Computed values

BaMg<sub>3</sub>Sn<sub>3</sub> [P2<sub>1</sub>/m, No. 11] / r²SCAN / resistivity times mean free path along worst axis: 228 ×10⁻¹⁶ Ω m²
Zr<sub>3</sub>TiRh<sub>4</sub> [P4/mmm, No. 123] / r²SCAN / resistivity times mean free path along worst axis: 10.0 ×10⁻¹⁶ Ω m²
CaRuIr<sub>2</sub>Ga<sub>4</sub> [R-3m, No. 166] / r²SCAN / resistivity times mean free path along worst axis: 66.7 ×10⁻¹⁶ Ω m²
Sr<sub>3</sub>Pd<sub>4</sub>In<sub>7</sub> [C2/m, No. 12] / r²SCAN / resistivity times mean free path along worst axis: 33.0 ×10⁻¹⁶ Ω m²
MoFeAs<sub>2</sub> [Pmc2<sub>1</sub>, No. 26] / r²SCAN / resistivity times mean free path along worst axis: 53.7 ×10⁻¹⁶ Ω m² / spin polarisation of current: 11 %
Y<sub>8</sub>Si<sub>3</sub>Te<sub>4</sub>Se [R-3m, No. 166] / r2SCAN+rVV10 / resistivity times mean free path along worst axis: 35.3 ×10⁻¹⁶ Ω m²
ScVAl [Imma, No. 74] / r²SCAN / resistivity times mean free path along worst axis: 31.8 ×10⁻¹⁶ Ω m²
CoRuTe<sub>4</sub> [P2<sub>1</sub>/c, No. 14] / r²SCAN / resistivity times mean free path along worst axis: 68.8 ×10⁻¹⁶ Ω m² / spin polarisation of current: 74 %
HfTiC2 [R-3m] / r²SCAN / resistivity times mean free path along worst axis: 26.0 ×10⁻¹⁶ Ω m²
Ti<sub>2</sub>VCo<sub>3</sub> [P4/mmm, No. 123] / r²SCAN / resistivity times mean free path along worst axis: 17.6 ×10⁻¹⁶ Ω m² / spin polarisation of current: 45 %
Sr5Mg19Si12 [P-62m] / r²SCAN / resistivity times mean free path along worst axis: 563 ×10⁻¹⁶ Ω m²
PtZr<sub>6</sub>N<sub>4</sub> [Cmcm, No. 63] / r²SCAN / resistivity times mean free path along worst axis: 32.3 ×10⁻¹⁶ Ω m²
La3AlGe [C2/m] / r²SCAN / resistivity times mean free path along worst axis: 78.5 ×10⁻¹⁶ Ω m² / spin polarisation of current: 53 %
BaCrPdAs<sub>2</sub> [I-4m2, No. 119] / r²SCAN / resistivity times mean free path along worst axis: 491 ×10⁻¹⁶ Ω m²
Y<sub>6</sub>ScIn [P4/mmm, No. 123] / r²SCAN / resistivity times mean free path along worst axis: 43.0 ×10⁻¹⁶ Ω m²
CoNiIr [C2/m, No. 12] / r²SCAN / resistivity times mean free path along worst axis: 10.8 ×10⁻¹⁶ Ω m² / spin polarisation of current: 29 %
Ca2Pd3Au9 [C222] / r²SCAN / resistivity times mean free path along worst axis: 34.4 ×10⁻¹⁶ Ω m²
Y2MgGeC [P4/mmm] / r²SCAN / resistivity times mean free path along worst axis: 96.0 ×10⁻¹⁶ Ω m²
TiV<sub>2</sub>Mo<sub>2</sub> [Cmcm, No. 63] / r²SCAN / resistivity times mean free path along worst axis: 12.6 ×10⁻¹⁶ Ω m² / spin polarisation of current: 3 %
TaV<sub>2</sub>Sn [P4/mmm, No. 123] / r²SCAN / resistivity times mean free path along worst axis: 23.7 ×10⁻¹⁶ Ω m²
Y<sub>2</sub>RhPtIn<sub>4</sub> [Amm2, No. 38] / r²SCAN / resistivity times mean free path along worst axis: 17.3 ×10⁻¹⁶ Ω m²
NbV<sub>2</sub>Sn [P4/mmm, No. 123] / r²SCAN / resistivity times mean free path along worst axis: 14.9 ×10⁻¹⁶ Ω m²
V<sub>3</sub>Fe [P4/mmm, No. 123] / r²SCAN / resistivity times mean free path along worst axis: 10.6 ×10⁻¹⁶ Ω m² / spin polarisation of current: -10 %
Zr<sub>5</sub>Mo [P4/mmm, No. 123] / r²SCAN / resistivity times mean free path along worst axis: 17.0 ×10⁻¹⁶ Ω m²